Simulation summary

1. (100)-oriented Ru$_{2}$LaSiAs surface (space group #107), d$_{slab}$ = 6.3 Å: PBEsol+DMFT calculated band-gap energy 0.0 eV
2. In$_{3}$Sr$_{9}$O$_{2}$ (space group #147), substitutional Pb on the In site (Pb$_{In}$) (site 1 of 2), 1/9 substitution: GGA-PBEsol mean density of states in a window of roughly ±0.4 eV centred on E$_{F}$ 0.774 states/eV per atom
3. SnHf$_{4}$C$_{2}$Se (space group #187), substitutional Cl on the Se site (Cl$_{Se}$), 1/4 substitution: r²SCAN cell parameter a 3.380 Å, length of lattice vector c 13.41 Å, mean distance between the dopant and its 6 nearest neighbours 2.786 Å, change in cell volume per atom -0.209 %
4. (11-20)-oriented Ag$_{2}$AuPt surface (space group #187), d$_{slab}$ = 8.4 Å: r²SCAN surface energy σ 1.3 J m⁻²
5. Al$_{3}$NiTi$_{2}$, slab cut parallel to the (10-10) plane, about 9 Å thick, orientation given in the ordered crystal's axes, with silicon in place of the outermost aluminum: HSE mean density of states in a window of roughly ±0.2 eV centred on E$_{F}$ 0.282 states/eV per atom, spin polarization ratio near the Fermi energy -28.13 %, maximum local spin moment 1.072 Bohr magnetons
6. (10-10)-oriented Ag$_{6}$Y$_{2}$Ca surface (space group #191), d$_{slab}$ = 21.0 Å: GGA-PBEsol mean density of states in a window of roughly ±0.2 eV centred on E$_{F}$ 0.689 states/eV per atom
7. (11-20)-oriented Zr$_{4}$C$_{2}$TeSe surface (space group #187), d$_{slab}$ = 6.9 Å: r²SCAN mean density of states in a window of roughly ±0.2 eV centred on E$_{F}$ 0.541 states/eV per atom
8. (110)-oriented Zn$_{4}$TaZr$_{5}$ surface (space group #123), d$_{slab}$ = 9.4 Å: r²SCAN surface energy σ 1.8 J m⁻²
9. Ti5Mo (space group P-1): PET-MAD-S 1.6 (machine-learned potential) formation energy 0.0 eV atom⁻¹
10. (100)-oriented ZnAuSrSi$_{2}$ surface (space group #119), d$_{slab}$ = 8.5 Å: HSE calculated band-gap energy 0.0 eV
11. MnLiCsTe$_{2}$ (space group #119): r²SCAN (remark: not the ground state) calculated largest gap near E$_{F}$ 1.419 eV, calculated E$_{LUMO}$ − E$_{HOMO}$ 1.419 eV
12. triclinic copper tungstate, substitutional Nb on the Cu site (Nb$_{Cu}$), 1/4 substitution: r²SCAN (remark: not the ground state) mean density of states in a window of roughly ±0.4 eV centred on E$_{F}$ 0.305 states/eV per atom, total spin moment m$_{s}$ of the cell 0.000 Bohr magnetons, maximum local spin moment 0.000 Bohr magnetons
13. SnPb$_{3}$SSe$_{3}$ (space group #25), neutral S interstitial (S$_{i}$), 32-atom simulation cell, with respect to the elemental phases: r²SCAN energy of formation 1.0 eV
14. (001)-oriented V$_{2}$Hf$_{2}$C$_{3}$ surface (space group #12), d$_{slab}$ = 10.0 Å: GGA-PBEsol net magnetization 0.2 μ_B/atom
15. NbNiGe (space group I4/mmm), (001) surface, 19.3 Å film: PET-OMat-S (machine-learned potential) surface energy σ 1.8 J m⁻²
16. ScTlGeCl6, (11-20) film, about 10 Å thick (on the ordered crystal's own axes): GGA-PBEsol cell parameter a 6.798 Å, lattice parameter b 11.57 Å, mean nearest-neighbor separation 2.486 Å, thickness excluding van der Waals radii 9.629 Å
17. CoFe$_{2}$Ge (space group #216), substitutional Cu on the Co site (Cu$_{Co}$), 12.5% Cu substitution: GGA-PBEsol cell parameter a 5.646 Å, mean distance between the dopant and its 8 nearest neighbours 2.475 Å, change in cell volume per atom 0.720 %
18. (11-20)-oriented Ni$_{2}$Co$_{3}$Fe surface (space group #156), d$_{slab}$ = 4.9 Å: GGA-PBEsol work function 4.5 eV
19. L12 uranium trialuminide, neutral Al vacancy (V$_{Al}$), U-rich case, periodic cell with 32 atoms: DFT-LDA (remark: doubtful: it includes the strain energy of another functional's geometry) energy of formation 2.4 eV
20. Mo$_{2}$NbTaS$_{8}$ (space group #25), substitutional Bi on the Nb site (Bi$_{Nb}$), 1/4 substitution: MACE-MPA-0 (machine-learned potential) (remark: doubtful: it includes the strain energy of another functional's geometry) ΔE$_{sub}$ 5.1 eV
21. Ga2Al4N5P (space group P3m1), neutral P-on-Al antisite (site 4 of 4), 36-atom cell: vdW-DF2 mean density of states in a window of roughly ±0.4 eV centred on E$_{F}$ 0.057 states/eV per atom
22. Ga8PGeAs5Sb (space group P1), close pair: HSE calculated largest gap near E$_{F}$ 0.823 eV, calculated E$_{LUMO}$ − E$_{HOMO}$ 0.000 eV
23. NiAuSn3 (space group P21/c): GGA-PBEsol formation energy -0.2 eV atom⁻¹
24. NiCuSn4 (space group P4/mmm), Cd substituting for Sn, 1 in 16: GGA-PBEsol mean density of states in a window of roughly ±0.4 eV centred on E$_{F}$ 0.398 states/eV per atom
25. Ga2S2Te (space group I41md): BEEF-vdW calculated largest gap near E$_{F}$ 2.204 eV, calculated E$_{LUMO}$ − E$_{HOMO}$ 2.204 eV
26. MgLaSn (space group P63/mmc), neutral Sn-on-Mg antisite, 36-atom cell: HSE mean density of states in a window of roughly ±0.4 eV centred on E$_{F}$ 0.262 states/eV per atom
27. TaNb$_{3}$C$_{3}$ (space group #63): HSE formation energy -0.7 eV atom⁻¹
28. Ga$_{6}$Te$_{2}$Se$_{3}$S (space group #8), freestanding sheet, 2L: DFT-LDA (remark: doubtful) ionization potential (IP) 5.7 eV
29. RhNbTaTi (space group #216): HSE (remark: doubtful: it includes the strain energy of another functional's geometry) formation energy -0.4 eV atom⁻¹
30. (001)-oriented Pb$_{2}$Lu surface (space group #139), d$_{slab}$ = 11.0 Å: GGA-PBEsol surface energy σ 0.5 J m⁻²
31. HgCd$_{2}$S$_{2}$Se (space group #119), substitutional As on the S site (As$_{S}$), 1/10 substitution: GGA-PBEsol (remark: doubtful) total spin moment m$_{s}$ of the cell 0.243 Bohr magnetons, maximum local spin moment 0.040 Bohr magnetons
32. ScPdSn (space group P-62m): TM reflectivity R(λ = 589 nm) 52.52 %, refractive index at a wavelength of 589 nm 3.731, Im(ñ) at 589 nm 3.009, refractive index at a wavelength of 193 nm 1.244, Im(ñ) at 193 nm 2.116